{"compound": "4H-SiC", "space_group": "P63mc", "system": "Mn on Si's site, on the quasi-cubic site of Si, net spin 3 μB at charge 0 and 4 μB at charge -1", "method": "DFT-HSE06", "remark": "such energies were too low in their lab check", "vertical emission energy for radiative capture of an electron by the defect in charge state 0 [eV]": 1.26, "vertical optical ionization energy, electron to the conduction band, initial charge state -1 [eV]": 1.96, "E_em for hole capture at q = -1 (vertical, if radiative) [eV]": 1.18, "E_opt (vertical), hole photoionization to the valence band from charge 0 [eV]": 1.88}
{"compound": "Si", "system": "pair made of substitutional Se and substitutional Se (Se_Si–Se_Si), spin magnetic moments of 1 and 0 μB in charge states +1 and 0, respectively", "method": "DFT-r2SCAN", "remark": "depends on the cell's size; such energies were too low in their lab check", "vertical emission energy for radiative capture of an electron by the defect in charge state +1 [eV]": 0.11, "vertical optical ionization energy, electron to the conduction band, initial charge state 0 [eV]": 0.13, "E_em for hole capture at q = 0 (vertical, if radiative) [eV]": 0.64, "E_opt (vertical), hole photoionization to the valence band from charge +1 [eV]": 0.67}
{"compound": "monoclinic HfO2", "space_group": "P21/c", "system": "pair made of a Zr atom occupying a Hf lattice site and an O vacancy (Zr_Hf–V_O), at the O site with 4 Hf neighbors (average distance 2.20 Å), spin moment 1 μB in the +1 charge state and 0 μB in the 0 charge state, with the +1 charge state in a metastable structure", "method": "HISS", "remark": "such values missed their lab check", "vertical emission energy for radiative capture of an electron by the defect in charge state +1 [eV]": 1.26, "vertical optical ionization energy, electron to the conduction band, initial charge state 0 [eV]": 3.32}
{"compound": "GaN", "system": "Ga on the N site (Ga_N), spin magnetic moments of 3 and 2 μB in charge states +1 and 0, respectively", "method": "HISS", "remark": "such values missed their lab check", "vertical emission energy for radiative capture of an electron by the defect in charge state +1 [eV]": 0.91, "vertical optical ionization energy, electron to the conduction band, initial charge state 0 [eV]": 2.15, "E_em for hole capture at q = 0 (vertical, if radiative) [eV]": 1.90, "E_opt (vertical), hole photoionization to the valence band from charge +1 [eV]": 3.15}
{"compound": "beta-Si3N4", "space_group": "P63/m", "system": "interstitial Ir, net spin 2 μB at charge +1 and 1 μB at charge 0", "method": "DFT-r2SCAN", "remark": "such energies were too low in their lab check", "vertical emission energy for radiative capture of an electron by the defect in charge state +1 [eV]": 1.41, "vertical optical ionization energy, electron to the conduction band, initial charge state 0 [eV]": 4.07, "E_em for hole capture at q = 0 (vertical, if radiative) [eV]": 0.92, "E_opt (vertical), hole photoionization to the valence band from charge +1 [eV]": 3.58}
{"compound": "alpha-quartz O2Si", "space_group": "P3221", "system": "pair made of a Hf atom occupying a Si lattice site and an interstitial H atom (Hf_Si–H_i), M_tot = 1 μ_B at q = 0, M_tot = 0 μ_B at q = -1, metastable state at q = -1", "method": "DD-r2SCAN", "remark": "one charge is never the lowest (negative U); such values missed their lab check", "vertical emission energy for radiative capture of an electron by the defect in charge state 0 [eV]": 2.18, "vertical optical ionization energy, electron to the conduction band, initial charge state -1 [eV]": 6.49, "E_em for hole capture at q = -1 (vertical, if radiative) [eV]": 4.09, "E_opt (vertical), hole photoionization to the valence band from charge 0 [eV]": 8.40}
{"compound": "monoclinic Ga2O3", "system": "Mn atom occupying a Ga lattice site (Mn_Ga), Ga site with 6 O ligands, mean bond length 2.00 Å, net spin moment 4 μB when the charge is 0 and 5 μB when it is -1", "method": "DD-r2SCAN", "remark": "such values missed their lab check", "vertical emission energy for radiative capture of an electron by the defect in charge state 0 [eV]": 0.17, "vertical optical ionization energy, electron to the conduction band, initial charge state -1 [eV]": 3.16}
{"compound": "sinoite (N2OSi2)", "system": "Si vacancy (V_Si), spin magnetic moments of 1 and 0 μB in charge states -3 and -4, respectively", "method": "DFT-r2SCAN", "remark": "an unsure charge correction; such energies were too low in their lab check", "vertical emission energy for radiative capture of an electron by the defect in charge state -3 [eV]": 0.86, "vertical optical ionization energy, electron to the conduction band, initial charge state -4 [eV]": 2.50, "E_em for hole capture at q = -4 (vertical, if radiative) [eV]": 3.13, "E_opt (vertical), hole photoionization to the valence band from charge -3 [eV]": 4.77}
{"compound": "alpha-Al2O3", "space_group": "R-3c", "system": "interstitial Co atom (Co_i), M_tot = 0 μ_B at q = +3, M_tot = 1 μ_B at q = +2, metastable state at q = +2", "method": "DFT-HSE06", "remark": "such energies were too low in their lab check", "vertical emission energy for radiative capture of an electron by the defect in charge state +3 [eV]": 4.31, "vertical optical ionization energy, electron to the conduction band, initial charge state +2 [eV]": 7.41, "E_em for hole capture at q = +2 (vertical, if radiative) [eV]": 0.70, "E_opt (vertical), hole photoionization to the valence band from charge +3 [eV]": 3.80}
{"compound": "HfSiO4", "space_group": "I41/amd", "system": "vacancy of O, net spin 1 μB at charge -1 and 0 μB at charge -2", "method": "DD-r2SCAN", "remark": "one charge is never the lowest (negative U); the spin is unsure; a lower electronic state was found; such values missed their lab check", "vertical emission energy for radiative capture of an electron by the defect in charge state -1 [eV]": 0.33, "vertical optical ionization energy, electron to the conduction band, initial charge state -2 [eV]": 2.49, "E_em for hole capture at q = -2 (vertical, if radiative) [eV]": 6.10, "E_opt (vertical), hole photoionization to the valence band from charge -1 [eV]": 8.25}
{"compound": "rutile O2Ti", "system": "Ag atom occupying a Ti lattice site (Ag_Ti), M_tot = 1 μ_B at q = 0, M_tot = 0 μ_B at q = -1, metastable state at q = 0", "method": "DD-r2SCAN", "remark": "the spin is unsure; depends on the cell's size; the host also self-traps holes; such values missed their lab check", "E_em for hole capture at q = -1 (vertical, if radiative) [eV]": 0.09, "E_opt (vertical), hole photoionization to the valence band from charge 0 [eV]": 1.68}
{"compound": "monoclinic HfO4Zr", "space_group": "Pc", "system": "Pt atom occupying a Hf lattice site (Pt_Hf), spin magnetic moments of 1 and 0 μB in charge states +1 and 0, respectively", "method": "HISS", "remark": "the host also self-traps holes; such values missed their lab check", "E_em for hole capture at q = 0 (vertical, if radiative) [eV]": 0.32, "E_opt (vertical), hole photoionization to the valence band from charge +1 [eV]": 2.62}